First-principles data

the aqueous cleavage of the Si-N bond of SiF3-NHSiH3 (a cluster model of silicon nitride) by water, 2 further explicit waters, in pure water, associative path / B3LYP-D4/C-PCM (remark: this method missed its lab check; ωB97M-V's Si-N barriers are far below those from measured etch rates) / Gibbs energy rise at 25 °C (between the two points that set ωB97M-V's barrier): 51.0 kJ/mol
hydrolysis of the Si–N bond in the SiCN cluster model Si(CH<sub>3</sub>)<sub>2</sub>(NH<sub>2</sub>)-NHSiH<sub>3</sub> by H2O in aqueous solution, pure water, 3 explicit water molecules added, via the associative pathway / B3LYP-D4/C-PCM (remark: this method missed its lab check; rough, as its top isn't a saddle; ωB97M-V's Si-N barriers are far below those from measured etch rates) / Gibbs energy rise at 25 °C (between the two points that set ωB97M-V's barrier): 86.9 kJ/mol
the aqueous cleavage of the Si-Si bond of Si(SiH3)F2-SiH3 (a cluster model of silicon) by water, 4 further explicit waters, in pure water, associative path / B3LYP-D4/C-PCM (remark: this method missed its lab check) / Gibbs energy rise at 25 °C (between the two points that set ωB97M-V's barrier): 91.7 kJ/mol
Ti–O bond cleavage in Ti(OH)<sub>3</sub>-OTi(OH)<sub>3</sub> (a cluster model of TiO<sub>2</sub>) by OH⁻ in aqueous solution, 6 additional explicit water molecules, 1 M etchant, hydrolysis / B3LYP-D4/C-PCM (remark: this method missed its lab check; the metal has fewer neighbors than in many solids, so may react far more easily than its film; the metal may hold too few waters; ωB97M-V's barriers on metals are below measured ones; forms with a further bridge, which can be much lower, were left out) / Gibbs energy rise at 25 °C (between the two points that set ωB97M-V's barrier): 44.9 kJ/mol
In-P bond oxidation in an aqueous medium with H<sub>2</sub>O<sub>2</sub> as the oxidizing agent (InP represented by an In(OH)<sub>2</sub>(H<sub>2</sub>O)-PH<sub>2</sub> cluster), microsolvated with 1 extra H2O, 1 mol·L⁻¹ etchant, oxidation in several steps / B3LYP-D4/C-PCM (remark: this method missed its lab check; the metal has fewer neighbors than in many solids, so may react far more easily than its film; the metal may hold too few waters; ωB97M-V's barriers on metals are below measured ones) / Gibbs energy rise at 25 °C (between the two points that set ωB97M-V's barrier): 100.7 kJ/mol
the aqueous oxidation of the Si-Ge bond of SiF3-Ge(GeH3)3 (a cluster model of SiGe) by H2O2, 3 further explicit waters, etchant at 1 mol/L, multistep oxidation / B3LYP-D4/C-PCM (remark: this method missed its lab check; ωB97M-V's barriers for Ge and SiGe are far above those from measured etch rates) / Gibbs energy rise at 25 °C (between the two points that set ωB97M-V's barrier): 48.8 kJ/mol
the aqueous cleavage of the Si-Si bond of Si(SiH3)F2-SiH3 (a cluster model of silicon) by HF2⁻, 2 further explicit waters, etchant at 1 mol/L, associative path / B3LYP-D4/C-PCM (remark: this method missed its lab check) / Gibbs energy rise at 25 °C (between the two points that set ωB97M-V's barrier): 77.6 kJ/mol
Si–O bond cleavage in Si(OH)F<sub>2</sub>-OSiH<sub>3</sub> (a cluster model of SiO<sub>2</sub>) by OH⁻ in aqueous solution, microsolvated with 1 extra H2O, 1 mol·L⁻¹ etchant, associative (via adduct) / B3LYP-D4/C-PCM (remark: this method missed its lab check; with so few waters the barrier may be far off) / Gibbs energy rise at 25 °C (between the two points that set ωB97M-V's barrier): 57.7 kJ/mol
the aqueous cleavage of the Si-O bond of Si(OSiH3)(OH)2-OSiH3 (a cluster model of SiO2) by OH⁻, 1 further explicit water, etchant at 1 mol/L, associative path / B3LYP-D4/C-PCM (remark: this method missed its lab check; with so few waters the barrier may be far off) / Gibbs energy rise at 25 °C (between the two points that set ωB97M-V's barrier): 66.9 kJ/mol
breaking by F⁻ in the presence of NH<sub>4</sub>⁺, in water, of the Si-Si bond of an edge SiHF-Si on a ten-atom silicon cage capped with H (a (100)-face cluster model of silicon), associative reaction path, 1 M etchant as a preformed complex, 3 added explicit waters / B3LYP-D4/C-PCM (remark: this method missed its lab check; B3LYP-D4 and ωB97M-V disagree, so the saddle may be misplaced) / Gibbs energy rise at 25 °C (between the two points that set ωB97M-V's barrier): 85.6 kJ/mol
aqueous reaction of OH⁻ and N(CH<sub>3</sub>)<sub>4</sub>⁺ with Si(NHSiH<sub>3</sub>)(NH<sub>2</sub>)<sub>2</sub>-NHSiH<sub>3</sub> (a model cluster for Si3N4) that breaks the Si–N bond, associative reaction path, 1 M etchant as a preformed complex, 3 added explicit waters / B3LYP-D4/C-PCM (remark: this method missed its lab check; ωB97M-V's Si-N barriers are far below those from measured etch rates) / Gibbs energy rise at 25 °C (between the two points that set ωB97M-V's barrier): 74.4 kJ/mol
the aqueous oxidation of the Si-H bond of SiH-H on an edge of a ten-atom cage cut from silicon and capped with H, as on a (100) face (a cluster model of silicon) by ClO⁻, 3 further explicit waters, etchant at 1 mol/L, multistep oxidation / B3LYP-D4/C-PCM (remark: this method missed its lab check; only the oxidant's O transfer was searched, and its Cl transfer may be much faster) / Gibbs energy rise at 25 °C (between the two points that set ωB97M-V's barrier): 75.2 kJ/mol
the aqueous cleavage of the Mo-N bond of MoO2(OH)-NHMoO2OH (a cluster model of the oxidised surface of a nitride of Mo) by OH⁻, 3 further explicit waters, etchant at 1 mol/L, hydrolysis / B3LYP-D4/C-PCM (remark: this method missed its lab check; the metal has fewer neighbors than in many solids, so may react far more easily than its film; the metal may hold too few waters; ωB97M-V's barriers on metals are below measured ones; forms with a further bridge, which can be much lower, were left out) / Gibbs energy rise at 25 °C (between the two points that set ωB97M-V's barrier): 3.2 kJ/mol
Si-N bond scission by aqueous HF in Si(OH)<sub>3</sub>-NH<sub>2</sub> (a model cluster for Si3N4), 4 additional explicit water molecules, 1 M etchant, associative mechanism / B3LYP-D4/C-PCM (remark: this method missed its lab check; ωB97M-V's Si-N barriers are far below those from measured etch rates) / Gibbs energy rise at 25 °C (between the two points that set ωB97M-V's barrier): 10.0 kJ/mol
the aqueous cleavage of the Si-N bond of Si(NH2)F2-N(SiH3)2 (a cluster model of silicon nitride) by HO2⁻ (keeping its O-O bond), 3 further explicit waters, etchant at 1 mol/L, associative path / B3LYP-D4/C-PCM (remark: this method missed its lab check; probably overstates the barrier, as another protonated group would leave first; ωB97M-V's Si-N barriers are far below those from measured etch rates) / Gibbs energy rise at 25 °C (between the two points that set ωB97M-V's barrier): 45.1 kJ/mol
Ge-Si bond oxidation in an aqueous medium with H<sub>2</sub>SO<sub>5</sub> as the oxidizing agent (SiGe represented by a GeH<sub>3</sub>-SiH<sub>3</sub> cluster), one-step oxidation by 1 molar preassociated etchant with 3 added explicit waters / B3LYP-D4/C-PCM (remark: this method missed its lab check; ωB97M-V's barriers for Ge and SiGe are far above those from measured etch rates) / Gibbs energy rise at 25 °C (between the two points that set ωB97M-V's barrier): 117.8 kJ/mol